HSE run on 4H-silicon carbide, Si self-interstitial, net spin moment: 0 μB for charge +4, 1 μB for charge +3, metastable defect configuration for charge +3 (remark: one charge is never the lowest (negative U); an unsure charge correction; such values missed their lab check) finished: reorganisation energy λ for q = +4, starting at the q = +3 equilibrium geometry = 0.29 eV, S (q = +4, from the q = +3 geometry) = 3.8, ħΩ (charge +4, +4/+3 configuration coordinate) = 65 meV, ħΩ (charge +3, +4/+3 configuration coordinate) = 57 meV, emission FWHM at 0 K for hole capture in charge state +3 = 0.38 eV